{"compound": "GaAs (F-43m) with Hf replacing 3.12% of the Ga atoms (6.9×10²⁰ cm⁻³)", "system": "periodically repeated neutral impurity with -43m point symmetry, at the pure host's r2SCAN lattice constants", "method": "r2SCAN meta-GGA", "remark": "not checked against measurements", "average first-shell distance around hafnium [angstrom]": 2.564, "off-centre displacement of hafnium [angstrom]": 0.00, "magnetic moment per dopant atom [μ_B]": 0.87, "mean nearest-neighbour distance at the substitution site in the pristine host [angstrom]": 2.454}